Relaxed structures from a DFT study of P on In's site near the interface of Al2O3 on In-terminated InP(001)

They can include metastable forms and reference structures, such as a clean host or a free molecule. Learned potentials proposed many of the starting structures, and made any amorphous part.

A periodic cell (Al58H2In55O98P49, charge -1, net moment 1 μB), relaxed in r2SCAN:
262
Lattice="11.8136 0 0 0 11.8136 0 0.3338 0.4991 31.6408" pbc="T T T"
In 6.442 5.715 0.011
In 0.494 0.124 0.087
O 7.874 10.83 0.118
In 8.969 3.041 0.151
In 2.747 3.305 0.245
In 11.482 6.293 0.176
In 6.047 0.026 0.437
In 8.91 9.218 0.935
In 2.926 9.077 1.008
P 4.505 4.756 1.551
P 7.393 1.771 1.704
P 10.27 4.63 1.695
P 1.513 1.713 1.83
P 1.339 7.405 1.847
P 7.293 7.477 1.78
P 10.631 10.774 1.871
P 4.522 10.64 2.054
In 8.945 0.3 3.219
In 11.794 3.189 3.217
In 5.867 3.264 3.156
In 3.043 6.067 3.231
In 8.821 6.06 3.263
In 11.839 9.099 3.335
In 2.923 0.322 3.414
In 5.96 8.996 3.385
P 4.503 1.772 4.743
P 1.528 4.616 4.699
P 10.345 7.544 4.703
P 7.492 10.567 4.696
P 10.335 1.768 4.778
P 7.363 4.607 4.758
P 4.4 7.585 4.786
P 1.49 10.564 4.835
In 5.988 0.235 6.194
In 2.981 3.177 6.239
In 5.925 6.113 6.232
In 11.865 6.111 6.19
In 8.924 9.061 6.204
In 11.784 0.261 6.282
In 8.863 3.185 6.301
In 2.977 9.1 6.285
P 1.496 1.725 7.721
P 4.452 4.658 7.709
P 10.404 4.656 7.709
P 1.489 7.608 7.705
P 7.416 7.604 7.672
P 4.489 10.585 7.687
P 7.413 1.658 7.766
P 10.312 10.535 7.757
P 8.295 11.393 8.505
In 8.917 6.152 9.146
In 2.998 0.239 9.159
In 5.974 3.226 9.183
In 2.977 6.133 9.164
In 5.949 9.085 9.159
In 11.871 9.111 9.203
In 11.782 3.119 9.271
P 10.241 1.556 10.514
P 7.516 10.607 10.503
P 4.476 1.743 10.628
P 1.497 4.679 10.64
P 4.48 7.585 10.639
P 7.473 4.686 10.657
P 10.408 7.602 10.653
P 1.51 10.614 10.664
In 6.075 0.329 12.026
In 9.049 3.173 12.023
In 11.806 0.349 12.081
In 2.996 3.23 12.092
In 6.009 6.164 12.133
In 2.987 9.085 12.055
In 8.968 9.142 12.074
In 11.881 6.145 12.164
P 4.54 10.579 13.404
P 7.506 1.81 13.547
P 1.518 1.792 13.586
P 4.503 4.673 13.58
P 10.409 4.656 13.637
P 7.525 7.638 13.603
P 1.538 7.662 13.626
P 10.387 10.595 13.603
In 3.076 0.254 14.852
In 6.01 9.196 14.936
In 8.924 0.311 15.042
In 3.018 6.133 15.038
In 5.966 3.186 15.051
In 8.963 6.105 15.142
In 11.78 9.058 15.103
In 11.86 3.205 15.162
P 1.448 10.76 16.344
P 4.651 1.48 16.434
P 4.63 7.609 16.423
P 7.292 10.783 16.46
P 7.443 4.592 16.625
P 1.58 4.712 16.589
P 10.414 1.657 16.651
P 10.502 7.47 16.73
In 2.98 9.128 17.436
In 8.821 9.131 17.53
In 3.046 2.933 17.636
In 6.327 6.441 17.948
In 0.334 0.429 18.159
In 8.845 2.995 18.155
In 6.039 0.357 18.434
In 0.474 6.168 18.442
O 1.499 7.956 18.355
O 7.304 8.112 18.599
O 1.506 2.027 18.775
O 7.767 1.408 19.14
O 4.425 3.308 19.15
H 9.593 4.057 19.301
O 2.659 10.154 19.304
O 8.604 10.246 19.359
O 3.342 5.978 19.665
Al 1.299 9.003 19.736
O 4.304 0.673 19.753
O 5.61 10.234 19.809
O 0.67 4.592 19.902
Al 7.121 9.296 19.913
Al 4.571 4.817 19.986
O 6.044 5.823 19.959
O 11.402 9.34 19.988
O 11.521 11.786 20.092
Al 1.092 2.914 20.227
Al 10.08 10.656 20.317
Al 3.959 10.837 20.316
O 11.697 6.941 20.624
Al 4.348 2.224 20.733
Al 7.93 1.414 20.947
O 11.381 2.463 21.005
O 6.218 2.17 21.122
Al 3.044 6.795 21.138
O 2.235 8.32 21.093
O 2.562 2.921 21.222
O 9.498 0.45 21.331
Al 0.4 5.487 21.388
O 7.125 8.231 21.381
Al 6.161 6.711 21.529
Al 10.934 8.333 21.492
O 4.716 4.011 21.579
O 9.54 9.547 21.607
O 8.495 3.054 21.699
Al 11.344 0.79 21.785
O 3.154 10.636 21.987
Al 10.222 3.248 22.131
Al 6.655 3.669 22.119
O 2.067 5.636 22.131
O 4.497 6.897 22.135
O 7.266 11.946 22.13
O 4.235 1.167 22.339
O 10.878 4.881 22.396
O 1.206 0.893 22.545
O 6.874 5.435 22.549
Al 3.024 4.061 22.583
O 9.825 7.382 22.629
Al 2.126 9.245 22.621
Al 8.434 8.566 22.675
O 0.306 9.049 22.676
Al 5.912 1.062 22.8
Al 8.913 11.512 23.003
Al 2.82 12.123 22.992
O 10.809 11.461 23.209
O 10.93 2.297 23.453
O 6.447 2.669 23.569
Al 10.192 6.012 23.644
O 1.567 3.709 23.761
O 2.845 8.09 23.786
O 4.103 4.729 23.871
O 8.5 9.979 23.857
Al 0.984 2.024 23.954
Al 3.774 6.547 23.971
O 7.569 7.7 24.019
Al 11.731 10.215 23.977
O 8.766 1.107 24.152
Al 7.161 6.015 24.248
O 1.747 10.323 24.237
O 8.873 5.187 24.446
O 2.744 1.212 24.543
O 6.091 0.422 24.576
O 11.665 6.346 24.595
Al 7.263 1.73 24.797
Al 1.129 5.087 24.866
O 5.274 6.841 24.851
Al 10.231 1.631 25.1
Al 2.358 8.961 25.252
Al 8.131 8.951 25.287
O 12.017 1.408 25.413
Al 4.986 4.521 25.385
O 6.722 4.752 25.418
O 2.563 5.941 25.382
O 10.951 9.555 25.409
O 6.319 9.56 25.577
O 9.402 7.583 25.759
Al 8.454 4.125 25.9
Al 11.318 7.753 25.875
O 10.152 3.312 25.981
Al 5.369 8.159 26.049
Al 6.038 11.236 26.049
Al 3.647 1.372 26.062
O 4.57 2.936 26.128
O 7.763 2.492 26.245
O 0.997 4.262 26.449
O 1.201 8.303 26.383
O 3.69 8.735 26.365
O 9.683 0.459 26.49
O 4.522 11.789 26.738
O 8.546 9.72 26.893
Al 10.226 10.512 26.884
Al 0.715 0.959 26.998
O 4.461 5.304 27
Al 2.581 5.07 27.142
Al 11.369 3.577 27.245
O 11.059 6.521 27.201
Al 9.293 6.636 27.242
O 6.526 7.445 27.24
O 12.03 11.156 27.238
O 2.354 1.423 27.31
O 8.605 5.042 27.441
O 6.894 12.076 27.402
Al 8.38 1.282 27.595
Al 2.562 8.068 27.75
Al 4.78 3.622 27.893
O 11.501 1.978 28.043
O 1.89 6.407 28.108
Al 5.522 6.313 28.261
Al 7.622 8.857 28.251
O 3.04 3.776 28.367
O 10.776 9.416 28.417
O 4.121 7.524 28.541
Al 5.354 12.137 28.535
O 4.856 2.049 28.62
O 6.123 4.613 28.64
Al 12.052 6.121 28.567
O 6.044 9.677 28.61
O 8.809 7.47 28.659
O 8.52 2.671 28.758
O 11.641 4.416 28.823
Al 0.381 10.348 28.773
Al 3.036 1.904 28.945
Al 7.851 4.252 28.913
O 1.972 9.505 28.855
O 9.189 12.122 29.041
O 3.656 11.926 29.336
Al 10.646 1.206 29.424
Al 5.142 8.542 29.568
Al 9.977 8.396 29.682
O 11.443 7.107 29.812
O 8.44 9.541 29.755
O 6.099 7.085 29.921
O 11.775 11.693 29.899
Al 2.993 10.486 29.977
Al 8.024 11.207 30.007
O 6.42 12.013 30.019
O 1.71 2.138 30.141
Al 0.546 3.483 30.184
O 8.101 4.834 30.613
O 10.889 2.471 30.724
O 4.146 9.357 30.716
H 4.25 2.98 30.875
O 1.265 4.735 31.193
O 10.343 8.442 31.432
O 2.089 10.823 31.436

A periodic cell (Al58H2In55O98P49, charge +2), relaxed in r2SCAN:
262
Lattice="11.8136 0 0 0 11.8136 0 0.3338 0.4991 31.6408" pbc="T T T"
In 0.524 0.183 0.049
In 6.451 5.732 0.001
In 8.985 3.072 0.121
O 7.845 10.875 0.112
In 2.758 3.311 0.186
In 11.497 6.332 0.159
In 6.018 0.07 0.408
In 8.893 9.255 0.862
In 2.919 9.118 1.011
P 4.498 4.784 1.546
P 7.396 1.8 1.678
P 10.258 4.714 1.705
P 1.569 1.741 1.848
P 7.293 7.53 1.783
P 10.634 10.807 1.817
P 1.312 7.466 1.885
P 4.528 10.675 2.08
In 8.961 0.329 3.132
In 0.037 3.295 3.115
In 5.888 3.297 3.104
In 3.052 6.12 3.195
In 8.85 6.196 3.281
In 11.808 9.185 3.335
In 2.975 0.37 3.447
In 5.96 9.018 3.386
P 10.311 1.892 4.652
P 1.542 4.681 4.696
P 7.345 4.698 4.697
P 7.527 10.615 4.696
P 4.601 1.808 4.797
P 4.358 7.645 4.802
P 10.319 7.727 4.836
P 1.454 10.64 4.891
In 0.087 0.62 6.094
In 6.078 0.238 6.215
In 3.034 3.248 6.19
In 8.881 3.33 6.162
In 5.862 6.115 6.175
In 0.079 6.21 6.159
In 2.957 9.161 6.315
In 8.731 9.122 6.35
P 10.434 4.709 7.641
P 1.595 1.78 7.724
P 4.473 4.66 7.729
P 7.352 7.5 7.694
P 4.569 10.58 7.695
P 7.667 1.709 7.757
P 1.411 7.719 7.754
P 9.597 0.775 8.472
P 9.269 10.484 8.828
In 3.046 0.209 9.129
In 0.099 3.275 9.148
In 8.933 6.106 9.138
In 6.003 3.19 9.194
In 2.955 6.17 9.154
In 5.92 8.979 9.167
In 11.708 9.086 9.379
P 10.331 1.676 10.404
P 7.685 10.347 10.42
P 4.538 1.666 10.6
P 7.44 4.694 10.634
P 1.516 10.586 10.603
P 1.569 4.662 10.66
P 10.395 7.443 10.744
P 4.46 7.558 10.662
In 6.138 0.237 11.982
In 8.907 3.185 12.04
In 3.038 3.147 12.089
In 2.962 9.043 12.072
In 11.799 11.99 12.077
In 11.931 6.044 12.234
In 5.963 6.117 12.169
In 8.921 8.926 12.179
P 4.578 10.519 13.352
P 1.466 1.73 13.502
P 7.517 1.706 13.531
P 10.411 4.541 13.618
P 4.491 4.599 13.589
P 1.544 7.618 13.642
P 10.347 10.501 13.577
P 7.472 7.512 13.685
In 3.075 12.029 14.805
In 5.997 9.151 14.979
In 8.952 0.241 15.075
In 5.961 3.118 15.071
In 3.025 6.083 15.069
In 11.784 9.011 15.133
In 11.859 3.115 15.193
In 8.979 6.007 15.185
P 1.471 10.724 16.311
P 4.63 1.417 16.413
P 4.624 7.56 16.44
P 7.294 10.742 16.46
P 7.447 4.514 16.634
P 1.573 4.655 16.578
P 10.433 1.573 16.669
P 10.51 7.415 16.725
In 2.99 9.101 17.456
In 8.833 9.086 17.55
In 3.048 2.883 17.651
In 6.342 6.393 17.96
In 0.383 0.357 18.199
In 8.863 2.928 18.182
O 1.476 7.952 18.328
In 6.035 0.31 18.476
In 0.539 6.128 18.483
O 7.29 8.088 18.584
O 1.496 2.003 18.774
O 7.763 1.368 19.139
O 4.424 3.296 19.134
H 9.637 4.038 19.254
O 2.626 10.156 19.284
O 8.587 10.229 19.343
O 4.285 0.665 19.735
O 3.304 5.962 19.651
Al 1.27 8.982 19.732
O 5.595 10.228 19.776
O 0.664 4.563 19.911
O 6.017 5.809 19.949
Al 7.108 9.275 19.909
Al 4.54 4.803 19.984
O 11.369 9.318 19.951
O 11.518 11.762 20.105
Al 1.083 2.883 20.24
Al 10.06 10.648 20.321
Al 3.931 10.832 20.314
O 11.716 6.929 20.612
Al 4.344 2.21 20.743
Al 7.918 1.399 20.96
O 11.363 2.445 20.996
O 6.209 2.157 21.108
Al 3.03 6.785 21.135
O 2.232 8.316 21.073
O 2.56 2.906 21.219
O 9.485 0.431 21.326
Al 0.396 5.472 21.398
O 7.109 8.218 21.371
Al 6.149 6.699 21.528
Al 10.919 8.317 21.48
O 4.705 3.997 21.571
O 9.524 9.525 21.591
O 8.487 3.044 21.68
Al 11.329 0.784 21.807
O 3.138 10.627 21.97
Al 10.211 3.24 22.128
Al 6.645 3.658 22.112
O 2.061 5.626 22.128
O 4.486 6.887 22.121
O 7.254 11.936 22.137
O 4.229 1.141 22.333
O 10.87 4.872 22.393
O 1.198 0.888 22.547
O 6.868 5.423 22.538
Al 3.017 4.051 22.589
O 9.816 7.367 22.616
Al 2.116 9.236 22.609
Al 8.424 8.555 22.673
O 0.296 9.05 22.652
Al 5.901 1.047 22.817
Al 8.899 11.51 23.017
Al 2.807 12.104 23
O 10.793 11.454 23.21
O 10.921 2.281 23.441
O 6.44 2.661 23.562
Al 10.189 6.006 23.642
O 1.557 3.708 23.76
O 2.833 8.084 23.775
O 4.098 4.728 23.864
O 8.495 9.97 23.853
Al 0.984 2.022 23.956
Al 3.763 6.543 23.965
O 7.554 7.695 24.015
Al 11.725 10.209 23.966
O 8.755 1.109 24.161
Al 7.168 6.004 24.237
O 1.745 10.322 24.217
O 8.87 5.182 24.439
O 2.74 1.214 24.542
O 6.083 0.428 24.59
O 11.663 6.348 24.591
Al 7.253 1.741 24.807
Al 1.125 5.088 24.869
O 5.26 6.826 24.855
Al 10.224 1.638 25.101
Al 2.357 8.963 25.243
Al 8.125 8.952 25.287
O 12.01 1.426 25.416
Al 4.976 4.556 25.388
O 6.719 4.755 25.417
O 2.563 5.937 25.384
O 10.95 9.561 25.407
O 6.316 9.565 25.584
O 9.393 7.59 25.752
Al 8.449 4.132 25.899
Al 11.316 7.761 25.866
O 10.145 3.319 25.983
Al 5.367 8.157 26.039
Al 3.645 1.392 26.057
O 4.555 2.966 26.136
Al 6.036 11.24 26.061
O 7.754 2.501 26.259
O 1.2 8.314 26.381
O 3.689 8.739 26.36
O 9.683 0.474 26.501
O 0.992 4.277 26.459
O 4.523 11.813 26.752
O 8.546 9.727 26.899
Al 10.225 10.523 26.878
Al 0.711 0.978 26.998
O 4.457 5.327 27.019
Al 2.577 5.085 27.143
Al 11.36 3.596 27.245
O 11.051 6.54 27.199
Al 9.285 6.652 27.237
O 12.027 11.175 27.236
O 2.35 1.444 27.31
O 6.518 7.465 27.253
O 8.603 5.055 27.44
O 6.894 12.085 27.417
Al 8.378 1.296 27.597
Al 2.562 8.087 27.749
Al 4.778 3.648 27.896
O 11.513 2.005 28.061
O 1.895 6.425 28.111
Al 5.512 6.335 28.27
Al 7.625 8.867 28.257
O 3.034 3.797 28.389
O 10.775 9.44 28.426
Al 5.341 12.167 28.523
O 4.854 2.078 28.631
Al 12.053 6.146 28.552
O 4.117 7.555 28.561
O 6.065 9.702 28.649
O 6.122 4.635 28.659
O 8.81 7.483 28.664
O 8.547 2.691 28.779
O 11.634 4.445 28.83
Al 0.38 10.373 28.769
Al 3.037 1.924 28.932
Al 7.852 4.269 28.905
O 1.97 9.527 28.865
O 9.177 12.136 29.051
O 3.646 11.954 29.344
Al 10.628 1.232 29.42
Al 5.141 8.568 29.583
Al 9.984 8.41 29.674
O 11.46 7.134 29.807
O 8.448 9.552 29.788
O 6.093 7.107 29.942
O 11.778 11.728 29.9
Al 2.991 10.509 29.975
Al 7.995 11.22 29.987
O 6.397 12.041 30.019
O 1.741 2.182 30.178
Al 0.551 3.515 30.17
O 8.108 4.859 30.618
O 10.906 2.494 30.743
O 4.146 9.388 30.739
H 4.338 2.988 30.92
O 1.261 4.749 31.219
O 10.342 8.441 31.438
O 2.097 10.862 31.447

A periodic cell (Al58H2In55O98P49, charge +1, net moment 1 μB), relaxed in r2SCAN:
262
Lattice="11.8136 0 0 0 11.8136 0 0.3338 0.4991 31.6408" pbc="T T T"
In 0.506 0.151 0.056
In 8.98 3.056 0.135
O 7.855 10.854 0.114
In 2.748 3.298 0.206
In 11.499 6.296 0.161
In 6.031 0.055 0.417
In 8.909 9.239 0.881
In 2.923 9.094 0.999
P 4.5 4.769 1.535
P 7.397 1.787 1.691
P 10.27 4.665 1.705
P 1.531 1.72 1.83
P 7.306 7.498 1.768
P 10.632 10.791 1.845
P 1.334 7.425 1.856
P 4.521 10.658 2.057
In 5.882 3.293 3.116
In 8.954 0.32 3.178
In 11.813 3.217 3.171
In 3.054 6.086 3.204
In 8.85 6.136 3.263
In 11.837 9.134 3.313
In 2.928 0.33 3.413
In 5.964 9.002 3.353
P 4.519 1.807 4.73
P 10.342 1.802 4.736
P 1.53 4.641 4.681
P 7.357 4.67 4.721
P 7.485 10.596 4.674
P 4.404 7.605 4.776
P 10.345 7.643 4.766
P 1.482 10.58 4.854
In 5.983 0.245 6.147
In 11.79 0.328 6.234
In 2.994 3.216 6.206
In 8.864 3.234 6.206
In 0.069 6.142 6.162
In 5.923 6.145 6.215
In 8.865 9.142 6.241
In 2.991 9.111 6.274
P 7.38 1.762 7.64
P 1.549 1.71 7.687
P 4.46 4.676 7.698
P 10.384 4.683 7.657
P 1.52 7.599 7.695
P 7.436 7.609 7.681
P 4.512 10.608 7.67
P 10.295 10.673 7.84
In 11.828 3.154 9.102
In 6.004 9.135 9.114
In 3.022 0.231 9.174
In 5.95 3.202 9.165
In 2.999 6.141 9.185
In 8.942 6.155 9.161
In 11.873 9.079 9.176
P 9.681 11.285 9.927
P 7.598 10.676 10.547
P 10.308 1.549 10.556
P 4.477 1.739 10.634
P 1.474 4.648 10.625
P 7.439 4.687 10.613
P 4.538 7.63 10.624
P 1.526 10.579 10.635
P 10.4 7.608 10.661
In 6.04 0.332 12.074
In 2.984 3.215 12.097
In 8.881 3.178 12.065
In 5.993 6.151 12.144
In 2.993 9.062 12.063
In 8.915 9.069 12.144
In 11.88 0.213 12.18
In 11.863 6.125 12.16
P 4.543 10.546 13.413
P 1.52 1.776 13.593
P 7.479 1.764 13.601
P 10.402 4.586 13.593
P 4.485 4.66 13.572
P 1.531 7.634 13.611
P 7.501 7.568 13.649
P 10.361 10.545 13.632
In 3.085 0.235 14.875
In 6.009 9.168 14.973
In 8.941 0.281 15.099
In 5.938 3.188 15.086
In 3.009 6.119 15.053
In 11.788 9.018 15.133
In 11.85 3.174 15.19
In 8.971 6.043 15.161
P 1.45 10.739 16.341
P 4.645 1.466 16.446
P 4.619 7.586 16.435
P 7.29 10.759 16.474
P 7.44 4.566 16.64
P 1.57 4.696 16.587
P 10.421 1.635 16.679
P 10.504 7.428 16.729
In 2.984 9.117 17.458
In 8.83 9.104 17.55
In 3.038 2.919 17.655
In 6.327 6.426 17.965
In 0.354 0.396 18.192
In 8.845 2.975 18.188
O 1.48 7.959 18.344
In 6.036 0.338 18.473
In 0.501 6.153 18.477
O 7.292 8.107 18.597
O 1.495 2.02 18.778
O 7.767 1.392 19.146
O 4.422 3.308 19.146
H 9.601 4.075 19.285
O 2.641 10.158 19.3
O 8.596 10.241 19.353
O 4.287 0.674 19.747
O 3.321 5.975 19.66
Al 1.28 8.997 19.739
O 5.603 10.242 19.795
O 0.666 4.58 19.911
Al 7.114 9.293 19.918
Al 4.552 4.815 19.992
O 6.027 5.821 19.959
O 11.38 9.331 19.97
O 11.519 11.776 20.109
Al 1.083 2.901 20.24
Al 10.068 10.657 20.326
Al 3.943 10.84 20.322
O 11.702 6.936 20.619
Al 4.342 2.221 20.744
Al 7.922 1.409 20.962
O 11.365 2.458 20.999
O 6.21 2.165 21.117
Al 3.034 6.793 21.141
O 2.229 8.32 21.085
O 2.558 2.916 21.224
O 9.488 0.442 21.334
Al 0.395 5.482 21.399
O 7.113 8.229 21.38
Al 6.153 6.709 21.535
Al 10.922 8.328 21.489
O 4.708 4.005 21.579
O 9.528 9.539 21.603
O 8.488 3.052 21.692
Al 11.331 0.795 21.81
O 3.145 10.632 21.982
Al 10.213 3.248 22.132
Al 6.646 3.666 22.12
O 2.061 5.633 22.132
O 4.489 6.893 22.131
O 7.256 11.941 22.136
O 4.229 1.154 22.338
O 10.871 4.878 22.398
O 1.2 0.893 22.548
O 6.868 5.431 22.547
Al 3.017 4.058 22.591
O 9.817 7.376 22.624
Al 2.118 9.241 22.618
Al 8.426 8.562 22.678
O 0.298 9.053 22.664
Al 5.903 1.054 22.813
Al 8.902 11.512 23.015
Al 2.81 12.113 23
O 10.796 11.459 23.217
O 10.924 2.283 23.442
O 6.439 2.666 23.569
Al 10.187 6.013 23.647
O 1.559 3.71 23.763
O 2.836 8.088 23.783
O 4.098 4.729 23.871
O 8.495 9.976 23.86
Al 0.986 2.024 23.959
Al 3.767 6.546 23.974
O 7.56 7.699 24.02
Al 11.726 10.213 23.974
O 8.755 1.111 24.158
Al 7.161 6.011 24.247
O 1.744 10.324 24.228
O 8.869 5.186 24.444
O 2.739 1.214 24.545
O 6.082 0.426 24.586
O 11.664 6.349 24.593
Al 7.253 1.737 24.807
Al 1.125 5.09 24.87
O 5.267 6.834 24.855
Al 10.226 1.632 25.099
Al 2.357 8.964 25.249
Al 8.127 8.951 25.291
O 12.012 1.42 25.416
Al 4.981 4.533 25.387
O 6.719 4.752 25.419
O 2.562 5.94 25.386
O 10.95 9.557 25.41
O 6.317 9.563 25.584
O 9.396 7.586 25.756
Al 8.45 4.127 25.898
Al 11.317 7.758 25.871
O 10.147 3.314 25.978
Al 5.368 8.158 26.045
Al 3.644 1.38 26.062
O 4.562 2.948 26.134
Al 6.034 11.237 26.056
O 7.755 2.497 26.257
O 1.2 8.309 26.382
O 3.69 8.738 26.363
O 9.682 0.465 26.495
O 0.993 4.27 26.456
O 4.52 11.8 26.748
O 8.547 9.721 26.901
Al 10.225 10.516 26.882
Al 0.711 0.968 26.999
O 4.46 5.312 27.011
Al 2.579 5.076 27.143
Al 11.361 3.586 27.242
O 11.055 6.529 27.197
Al 9.289 6.642 27.238
O 6.525 7.454 27.247
O 12.026 11.165 27.237
O 2.35 1.433 27.312
O 8.607 5.045 27.439
O 6.892 12.08 27.409
Al 8.378 1.285 27.594
Al 2.562 8.076 27.748
Al 4.78 3.634 27.896
O 11.505 1.992 28.053
O 1.894 6.415 28.111
Al 5.519 6.321 28.263
Al 7.628 8.857 28.258
O 3.038 3.786 28.382
O 10.777 9.424 28.423
O 4.122 7.539 28.547
Al 5.345 12.153 28.527
O 4.855 2.063 28.627
O 6.127 4.62 28.649
Al 12.053 6.131 28.554
O 6.063 9.689 28.637
O 8.812 7.472 28.664
O 8.548 2.677 28.77
O 11.634 4.429 28.824
Al 0.379 10.361 28.77
Al 3.036 1.913 28.938
Al 7.857 4.255 28.906
O 1.97 9.515 28.858
O 9.177 12.12 29.043
O 3.649 11.941 29.341
Al 10.624 1.222 29.418
Al 5.143 8.553 29.572
Al 9.987 8.396 29.678
O 11.452 7.112 29.808
O 8.449 9.539 29.781
O 6.097 7.093 29.929
O 11.769 11.713 29.896
Al 2.991 10.496 29.971
Al 8.004 11.207 29.994
O 6.407 12.028 30.018
O 1.727 2.161 30.163
Al 0.545 3.497 30.171
O 8.11 4.843 30.613
O 10.896 2.481 30.735
O 4.146 9.371 30.722
H 4.302 2.968 30.907
O 1.259 4.739 31.204
O 10.355 8.435 31.436
O 2.088 10.837 31.436
In 6.786 6.218 31.637
